{"compound": "C", "space_group": "Fd-3m", "system": "Y on C's site, charge +2, spin 3/2, about C3v symmetry, nucleus: C with 3 C at 1.48 to 1.51 Å and 1 Y at 2.00 Å, with the most spin, mean of 3 alike", "method": "DFT-HSE06", "remark": "the ground state is unsure", "isotropic ¹³C hyperfine coupling constant [MHz]": 40.0, "¹³C anisotropic hyperfine parameter b (A∥ = a + 2b) [MHz]": 23.1, "N↑ − N↓ in the atom's Voronoi cell [electrons]": 0.570, "l = 0 projected spin population in the atom's PAW sphere [electrons]": 0.029, "p contribution to the site's PAW-sphere spin magnetisation [electrons]": 0.373}
{"compound": "Ir(111), with a quarter layer of O in fcc hollows (2×2)", "system": "surface O atom (bonded to Ir, and to W of the adsorbate; 0.8 Å above the adsorbate-free surface's top heavy atom) beside reacted WOCl4 (split into Cl3OW (on Ir and O) and Cl (on Ir)), coverage 0.98 per nm²", "method": "r2SCAN on r2SCAN+rVV10 geometries", "remark": "other products may be lower", "atoms-in-molecules (AIM) charge on O in the ground state [e]": -0.87, "final-state partial charge on O from Bader analysis, including the charge of the core hole [e]": -0.64}
{"compound": "Ti5Si3(0001) slab with one Ag atom substituted at the Si site 2.6 Å below its Si/Ti-terminated surface", "method": "BEEF-vdW on rescaled rev-vdW-DF2 geometries", "remark": "the same calculation in rev-vdW-DF2 missed its lab check on pure metals", "substitution energy of Ag for Si relative to bulk Ag and bulk Si [eV]": 2.89, "ΔE_seg (this site minus the equivalent site at 5.1 Å depth) [eV]": -0.18}
{"compound": "GaN capped with Si3N4 on its polar surfaces", "system": "N atom (bonded to 2 Si at 1.73 Å and 1 Ga at 1.94 Å; 2.6 Å from the defect's centre; 1.2 Å into the amorphous Si3N4 from the interface at the Ga face (0001) of GaN) at an N vacancy (charge 0; spin moment 1 μB; 3.4 Å into the amorphous Si3N4 from the interface at the Ga face (0001) of GaN) in a stack", "method": "PBEsol ΔSCF on HSE06 geometries", "remark": "atoms' shifts narrowly missed their lab check; one small model of the interface; the mean of any spin-split line; includes this model's interface dipole", "E_B(N 1s) − ⟨E_B⟩(N 1s inside defect-free GaN) [eV]": -0.38}
{"compound": "non-polar orthorhombic (Pbcn) HfO2 with Al on 12.5% of the cation sites and Mo on 6.25% of the cation sites", "system": "stress-free, one quasi-random Hf26Al4Mo2O64 cell", "method": "DFT-PBEsol", "remark": "not checked against measurements", "pseudocubic short-axis length [Å]": 4.840, "middle pseudocubic lattice parameter [Å]": 5.126, "longest pseudocubic lattice constant [Å]": 5.658}
{"compound": "CH3CH2I on Cl-precovered Mo(110) (8.9 Cl/nm²)", "system": "1.12 nm² cell", "method": "r2SCAN+rVV10//rev-vdW-DF2", "remark": "the same calculation in rev-vdW-DF2 missed its lab check on clean surfaces; it binds differently on the clean surface", "ΔE_ads relative to the clean surface (positive = weaker adsorption) [eV]": 1.18}
{"compound": "cubic TiRu", "space_group": "Pm-3m", "system": "vacancy-mediated migration of Zn, on Ti's site, paired with a vacancy of Ti", "method": "DFT-r2SCAN", "remark": "this method missed its lab check; may not be converged with the cell's size; an upper bound", "diffusion activation energy at constant vacancy concentration [eV]": 2.93}
{"compound": "the reaction SiBrI3* → SiI3* + Br* on Si-terminated C49-TiSi2(021) (axes a < c < b)", "method": "optB88-vdW//rev-vdW-DF2", "remark": "the same calculation in rev-vdW-DF2 missed its lab check; a lower path, on which other bonds change too, may exist; further bonds break past the saddle", "forward activation barrier from the adsorbed reactant [eV]": 0.49, "energy of the activated complex relative to the reactant in the gas phase [eV]": -0.26}
{"compound": "amorphous In-Zn oxide (In:Zn = 1:2)", "system": "O atom (neighbours Zn at 1.89 Å (which has 4 O), Zn at 1.90 Å (4 O), In at 2.19 Å (5 O); 3.12 Å from the defect) at an O vacancy (charge 0; the missing O was bonded to 2 In and 2 Zn; nearest metals Zn at 1.5 Å, Zn at 1.6 Å, In at 2.3 Å, In at 2.6 Å and Zn at 2.9 Å), 1 eV broadening, energy scale calibrated to ZnO's measured peak", "method": "LAK with a full core hole on r2SCAN geometries", "remark": "not checked against measurements; a learned potential made the glass", "σ_peak (O K-edge absorption, 1st of 3 peaks) [Mb]": 0.99, "O K-edge XAS intensity at the top of peak 2 of 3 (as a cross section) [Mb]": 0.57, "maximum cross-section of the 3rd of 3 peaks in the O K-edge absorption spectrum [Mb]": 0.51}
{"compound": "tetragonal ZrAl3", "space_group": "I4/mmm", "system": "suspended (001)-oriented film, 2.8 nm in thickness,, D023 structure, 19 atomic layers, both faces Al-terminated and cut 2.14 Å above the next Al/Zr layer, 300 K, current along [110]", "method": "DFT-r2SCAN", "remark": "not checked against measurements", "ballistic conductance normalised to width [G₀/nm]": 16.3, "specific ballistic conductance G_b/A [×10¹⁵ S/m²]": 0.450, "specific ballistic conductance (G/A) divided by its bulk value": 1.05, "bulk-normalized conductivity (CRTA, same τ as bulk)": 0.959}
{"compound": "tetragonal WSi2", "space_group": "I4/mmm", "system": "solute Ge atoms, rich limits set by the pure elements or spontaneous vacancies, ignoring other compounds", "method": "RPBE on r2SCAN geometries", "remark": "not checked against measurements; may not be converged with the cell's size; this route is in doubt", "equilibrium E_a for interstitial diffusion from the ground-state site, W-rich [eV]": 8.42, "equilibrium E_a for interstitial diffusion from the ground-state site, Si-rich [eV]": 7.97}
{"compound": "interstitial H near the Al2O3/As-terminated GaAs(001) interface", "system": "8.8 Å into the GaAs from interface 1, the upper As-terminated (001) face of GaAs against Al2O3, bonded to 1 As + 1 Ga at charge +1, bonded to 1 Ga at charge -1", "method": "DFT-HSE06", "remark": "one site in one model; shallow levels aren't counted", "stable charge state at the VBM of GaAs [e]": 1, "equilibrium charge state with E_F at the conduction band edge of GaAs [e]": -1}